{"compound": "HgMn(SCN)4", "space_group": "I-4", "method": "DFT-r2SCAN", "principal component of the electric field gradient at the mercury site [×10²¹ V/m²]": 11.0, "EFG asymmetry parameter η at the Hg site": 0.00, "absolute value of eQV_zz/h at the mercury nucleus [MHz]": 103, "highest Hg NQR frequency [MHz]": 51.5}
{"compound": "Cmc21 Bi2GeO5(110) on Pnma CaZrO3(100)", "method": "r2SCAN+rVV10 with HSE06 band edges", "remark": "this method missed its lab check", "conduction band discontinuity ΔE_c (positive if higher in Bi₂GeO₅) [eV]": -1.48}
{"compound": "Au₂BaGa₅", "space_group": "C2/m, No. 12", "system": "197Au Mössbauer spectrum", "method": "DFT-r2SCAN", "QS(Au) [mm/s]": 0.86, "principal component of the electric field gradient at the gold site [×10²¹ V/m²]": 8.07, "EFG asymmetry parameter η at the Au site": 0.06}
{"compound": "Li3Al2CrO6", "space_group": "C2/m", "method": "r2SCAN + SOC", "local orbital moment on Cr with [0.36 0 1] as the spin quantisation axis [μB]": -0.022}
{"compound": "Ga₂PdSr", "space_group": "R-3m, No. 166", "method": "DFT-r2SCAN", "visible transmittance T_vis at a film thickness of 10 nm [%]": 52}
{"compound": "CsCl-type YbPd(111)/trigonal SrMg₂Sb₂(0001) interface", "method": "r2SCAN+rVV10", "remark": "this method failed a lab check: work of separation", "work per unit area to separate the interface into two free surfaces [J/m2]": 1.72}
{"compound": "IrRh₂Sc₃Sn₃", "space_group": "P-62m, No. 189", "method": "DFT-r2SCAN", "principal component of the electric field gradient at the iridium site [×10²¹ V/m²]": 24.9, "EFG asymmetry parameter η at the Ir site": 0.00, "absolute value of eQV_zz/h at the iridium nucleus [MHz]": 492, "highest Ir NQR frequency [MHz]": 246}
{"compound": "Bi₆LaO₂₀P₄", "space_group": "P-1, No. 2", "method": "DFT-r2SCAN", "P–O nearest-neighbor distance [Å]": 1.53, "Bi–O nearest-neighbor distance [Å]": 2.18, "La–O nearest-neighbor distance [Å]": 2.48}
{"compound": "MnAsSe", "space_group": "Pmn21", "method": "DFT-r2SCAN", "Curie–Weiss θ [K]": 527}
{"compound": "Co₆FeNi", "space_group": "Amm2, No. 38", "method": "r2SCAN + SOC", "orbital magnetic moment of iron with spins along c [μB]": 0.062, "orbital moment of Fe for a-axis magnetisation [μB]": 0.060}
{"compound": "Br₂HgIK", "space_group": "P2₁/m, No. 11", "method": "r2SCAN+rVV10", "principal component of the electric field gradient at the mercury site [×10²¹ V/m²]": -26.3, "EFG asymmetry parameter η at the Hg site": 0.88}
{"compound": "epsilon-Ag2V4O11", "space_group": "C2/m", "system": "interstitial V, in equilibrium with the phases into which the crystal would decompose", "method": "r2SCAN with HSE06 band edges", "remark": "further charges may be stable", "defect formation energy at the valence band maximum (q = +5) [eV]": -5.69, "defect formation energy at the valence band maximum (q = +3) [eV]": -2.84}
{"compound": "AuLaSb₂", "space_group": "P4/nmm, No. 129", "method": "SCAN", "elastic stiffness c11 [GPa]": 120, "elastic stiffness c12 [GPa]": 47.4, "elastic stiffness c13 [GPa]": 54.9, "elastic stiffness c33 [GPa]": 87.9}
{"compound": "glassy AsSbSe (atomic ratio As:Sb:Se = 10:21:69)", "method": "r2SCAN+rVV10", "⟨CN⟩": 2.330}
{"compound": "Ca5Sb2P", "space_group": "Pnma", "method": "r2SCAN+rVV10", "electron effective mass m_e* along the a direction [m0]": 0.90, "m_e*[010] [m0]": 0.93, "electron effective mass along the c axis [m0]": 1.2}
{"compound": "Al₁₁NO₁₅", "space_group": "P1, No. 1", "system": "S_N, in the growth that favours it most", "method": "r2SCAN with HSE06 band edges", "remark": "further charges may be stable", "defect formation energy at the valence band maximum (q = +1) [eV]": -1.19}
{"compound": "HfGeTe", "space_group": "P4/nmm", "system": "holes", "method": "r2SCAN + SOC", "remark": "The undoped crystal's own electrons and holes change the coefficient by 10 μV/K or more up to 10²¹ per cm³ at 300 K, up to 10²¹ at 600 K and up to 10²¹ at 900 K, and the second set's often at heavier doping and lower temperature too. Those values, of which some even have their sign reversed, hang on the overlap, and on giving electrons and holes the same relaxation time. r2SCAN can close a real gap. HSE06 gives these bands no gap", "thermoelectric power at 300 K and a carrier density of 1e+18 cm⁻³ [μV/K]": 1, "thermoelectric power at 300 K and a carrier density of 1e+19 cm⁻³ [μV/K]": 1, "thermoelectric power at 300 K and a carrier density of 1e+20 cm⁻³ [μV/K]": 0, "thermoelectric power at 300 K and a carrier density of 1e+21 cm⁻³ [μV/K]": -4}
{"compound": "AgAu₈Cu₂", "space_group": "Cmmm, No. 65", "method": "DFT-r2SCAN", "principal component of the electric field gradient at the silver site [×10²¹ V/m²]": 1.37, "EFG asymmetry parameter η at the Ag site": 0.84}
{"compound": "BaF₄ORu", "space_group": "Pbcm, No. 57", "method": "r2SCAN shifted to the HSE06 gap", "optical constant n at 589 nm": 3.77}
{"compound": "MnTiV", "space_group": "Amm2, No. 38", "method": "r2SCAN + SOC", "magnetocrystalline anisotropy energy per unit volume [MJ/m³]": 0.0081, "E_MCA [meV per magnetic atom]": 0.0014}
{"compound": "Br₆Li₂U", "space_group": "P-31c, No. 163", "method": "r2SCAN+rVV10", "calculated E_g [eV]": 1.09}
{"compound": "INTh", "space_group": "P4/nmm, No. 129", "system": "Y_Th, in the growth that favours it most", "method": "r2SCAN+rVV10 with HSE06 band edges", "remark": "further charges may be stable", "defect formation energy at the valence band maximum (q = +2) [eV]": -0.07}
{"compound": "B-Nb₂O₅", "space_group": "C2/c, No. 15", "system": "Cr_Nb, in the growth that favours it most", "method": "r2SCAN with HSE06 band edges", "formation energy ΔE_f with the Fermi level at the center of the bandgap [eV]": 1.66}
{"compound": "GaNbO₄", "space_group": "C2/m, No. 12", "method": "r2SCAN with HSE06 band edges", "remark": "only lower bounds", "p-type doping limit above the VBM [eV]": 2.33, "n-type Fermi-level limit below the conduction band edge [eV]": 0.16}
{"compound": "Ni3Pt2", "space_group": "R-3m", "method": "DFT-r2SCAN", "average Bader charge of Ni [e]": 0.24, "average Bader charge of Pt [e]": -0.36}
{"compound": "sulvanite-type Cu₃NbS₄", "system": "on the r2SCAN structure", "method": "G0W0 from r2SCAN, plus r2SCAN's shift by spin-orbit coupling", "calculated E_g [eV]": 2.74}
{"compound": "Br₆K₂Se", "space_group": "P4/mnc, No. 128", "system": "Va_Br, site 8h at 0.21 0.3 0", "method": "DD-RSH-CAM", "(+/0) thermodynamic transition level above the valence band edge [eV]": 1.69, "(+/0) thermodynamic transition level below the conduction band edge [eV]": 1.52, "(0/−) thermodynamic transition level above the valence band edge [eV]": 2.14, "(0/−) thermodynamic transition level below the conduction band edge [eV]": 1.07}
{"compound": "Ge₃Ru₂", "space_group": "P-4c2, No. 116", "system": "on the r2SCAN structure", "method": "G0W0 from HSE06", "calculated smallest direct band-gap energy E_g,dir [eV]": 0.72, "experimental value": "band gap 0.34 eV (tetragonal high-temperature phase, high-temperature phase, gap derived from resistivity, resistivity vs temperature)"}
{"compound": "ε-H₂O₂Zn", "method": "DFT-r2SCAN", "Zn rms displacement from equilibrium along a, ⟨u_a²⟩^(1/2), at 298 K [Å]": 0.112, "r.m.s. amplitude of vibration of zinc parallel to the b axis at 298 K [Å]": 0.112, "rms displacement of Zn along c at 298 K [Å]": 0.108, "O rms displacement from equilibrium along a, ⟨u_a²⟩^(1/2), at 298 K [Å]": 0.117, "r.m.s. amplitude of vibration of oxygen parallel to the b axis at 298 K [Å]": 0.118, "rms displacement of O along c at 298 K [Å]": 0.115}
{"compound": "ferroelectric LiTaO3", "space_group": "R3c", "system": "Hf on Li's site, in the growth that favours it most", "method": "r2SCAN with HSE06 band edges", "remark": "further charges may be stable", "formation energy ΔE_f with the Fermi level at the center of the bandgap [eV]": -3.66}
{"compound": "CrGeOS", "space_group": "P1, No. 1", "method": "DFT-r2SCAN", "O 2p electron count per atom (filled states)": 5.0, "normalized first moment of the occupied O 2p projected density of states about the VBM [eV]": -4.88, "S 3p electron count per atom (filled states)": 4.5, "normalized first moment of the occupied S 3p projected density of states about the VBM [eV]": -3.87}
{"compound": "BIr₂RhSc", "space_group": "P4/mmm, No. 123", "system": "193Ir Mössbauer spectrum", "method": "DFT-r2SCAN", "QS(Ir) [mm/s]": -2.42, "principal component of the electric field gradient at the iridium site [×10²¹ V/m²]": -15.4, "EFG asymmetry parameter η at the Ir site": 0.30}